Computed values

Formula  Symmetry  System  Method  Result
ordered Mg0.5Zn0.5GeO3  R3, no. 146  +0.8% uniaxial strain along [0001]  rigid-ion Morse (force field)  strain-induced change in total energy 0.567 meV atom⁻¹; σ_uniaxial (tensile > 0) 2.267 GPa
Pb3Si5  Pmm2, no. 25  +2% biaxial strain in the (001) plane  PET-OMat-S (machine-learned potential)  strain-induced change in total energy 2.948 meV atom⁻¹; half-trace of the in-plane stress tensor (compression negative) 0.883 GPa
ordered ZnSe0.5Te0.5  R3m, no. 160  +3% uniaxial strain along [0001], other dimensions held  SevenNet-0 (machine-learned potential)  strain-induced change in total energy 5.834 meV atom⁻¹; σ_uniaxial (tensile > 0) 2.274 GPa
Si2GeO6  C222, no. 21  +2.25% biaxial strain in the (001) plane, other dimensions held  SevenNet-l3i5 (machine-learned potential)  strain-induced change in total energy 11.19 meV atom⁻¹; half-trace of the in-plane stress tensor (compression negative) 5.208 GPa
Ta2O5  Cmmm, no. 65  +2% uniaxial strain along [010], other dimensions held  GGA-PBE  strain-induced change in total energy 5.827 meV atom⁻¹; σ_uniaxial (tensile > 0) 6.808 GPa
ScTaO4  Cmmm  -3% biaxial strain in the (100) plane  GGA-PBEsol  strain-induced change in total energy 36.97 meV atom⁻¹; half-trace of the in-plane stress tensor (compression negative) -17.45 GPa
ordered W0.75Mo0.25Se2  Imm2, no. 44  -0.5% biaxial strain in the (001) plane  CHGNet 0.3.0+D3(BJ) (machine-learned potential)  strain-induced change in total energy 0.280 meV atom⁻¹; half-trace of the in-plane stress tensor (compression negative) -0.487 GPa
TiO2  P3221  -0.8% biaxial strain in the (0001) plane  rev-vdW-DF2  strain-induced change in total energy 5.119 meV atom⁻¹; half-trace of the in-plane stress tensor (compression negative) 1.174 GPa